First-principles data

Task: estimate the DFT-HSE06 result for InPt6Si in P4/mmm.
Answer: lowest optical phonon at the zone centre (negative if imaginary) -78.54 cm⁻¹

Q: What does PET-OMat-S (machine-learned potential) give for HfAu2Cu in P4/mmm (on the lattice of TaAu2Cu)?
A: The lowest optical phonon at the zone centre (negative if imaginary) is 76.81 cm⁻¹.

Task: estimate the DFT-PBEsol result for Sr2SeF2 in I4/mmm.
Answer: lowest optical phonon at the zone centre (negative if imaginary) 90.97 cm⁻¹, mean electronic relative permittivity 4.077, long-wavelength refractive index (mean over directions) 2.019 and birefringence (extraordinary less ordinary index) -0.206

Task: estimate the DFT-PBEsol result for HfZrN2 in P63/mmc.
Answer: lowest optical phonon at the zone centre (negative if imaginary) 82.83 cm⁻¹, resistivity from phonons at 300 K (in the basal plane) 35.72 μΩ cm, resistivity from phonons at 300 K (along c) 13.71 μΩ cm, electron-phonon coupling constant λ 0.125 and electrons' mean free path at 300 K 22.87 nm

Measurements on AgAlS2 (chalcopyrite, I-42d) at ambient pressure find a refractive index of 2.3.
Q: What does r2SCAN+D3(BJ) give for chalcopyrite silver aluminium sulfide (at 1 GPa)?
A: The lowest optical phonon at the zone centre (negative if imaginary) is 31.23 cm⁻¹, the mean electronic relative permittivity is 5.324, the long-wavelength refractive index (mean over directions) is 2.307 and the birefringence (extraordinary less ordinary index) is -0.082.

Q: What does PET-OMat-S (machine-learned potential) give for fluorite-type lutetium dihydride in Fm-3m (+3% shear strain between [001] and [110])?
A: The lowest optical phonon at the zone centre (negative if imaginary) is 948.5 cm⁻¹.

Q: What does DFT-PBEsol give for Ca3BN3 in P4/mmm?
A: The lowest optical phonon at the zone centre (negative if imaginary) is 106.5 cm⁻¹, the mean lattice thermal conductivity at 300 K is 10.24 W/(m K), the lattice thermal conductivity across the c axis at 300 K is 12.79 W/(m K), the lattice thermal conductivity along the c axis at 300 K is 5.145 W/(m K) and the mean lattice thermal conductivity at 300 K with a single isotope of each element is 10.49 W/(m K).

Q: What does DFT (LDA) give for NbS2 (niobium disulfide) in R-3m (at 1.5 GPa)?
A: The lowest optical phonon at the zone centre (negative if imaginary) is 234.7 cm⁻¹.

Q: What does DFT-r2SCAN give for Bi2HfBa in R-3m (+2% biaxial strain in the (0001) plane)?
A: The lowest optical phonon at the zone centre (negative if imaginary) is 69.00 cm⁻¹.

Task: estimate the DFT-r2SCAN result for AlYF6 in Fm-3m (+1.5% biaxial strain in the (001) plane).
Answer: lowest optical phonon at the zone centre (negative if imaginary) 43.76 cm⁻¹, mean electronic relative permittivity 1.880, long-wavelength refractive index (mean over directions) 1.371 and birefringence (extraordinary less ordinary index) -0.002

Task: estimate the DFT-r2SCAN result for AgH in P63/mmc.
Answer: lowest optical phonon at the zone centre (negative if imaginary) -1136 cm⁻¹

Q: What does PET-OMAD-S+D3(BJ) (machine-learned potential) give for Zn3Se2Te in C222?
A: The lowest optical phonon at the zone centre (negative if imaginary) is 52.94 cm⁻¹, the mean lattice thermal conductivity at 300 K is 10.42 W/(m K) and the mean lattice thermal conductivity at 300 K with a single isotope of each element is 10.80 W/(m K).

Q: What does DFT-r2SCAN give for Hg2Cd3MgTe6 in P3m1?
A: The lowest optical phonon at the zone centre (negative if imaginary) is 16.39 cm⁻¹.

Q: What does DFT-r2SCAN give for KNO2 in Imm2?
A: The lowest optical phonon at the zone centre (negative if imaginary) is 92.38 cm⁻¹.

Task: estimate the PET-MAD-S 1.6 (machine-learned potential) result for YGe2TaO8 in I-4.
Answer: lowest optical phonon at the zone centre (negative if imaginary) 145.5 cm⁻¹, mean lattice thermal conductivity at 300 K 7.632 W/(m K), lattice thermal conductivity across the c axis at 300 K 9.471 W/(m K), lattice thermal conductivity along the c axis at 300 K 3.955 W/(m K) and mean lattice thermal conductivity at 300 K with a single isotope of each element 7.673 W/(m K)

Task: estimate the PET-MAD-S 1.6 (machine-learned potential) result for hexagonal close-packed titanium (+1.2% biaxial strain in the (10-10) plane).
Answer: lowest optical phonon at the zone centre (negative if imaginary) 114.0 cm⁻¹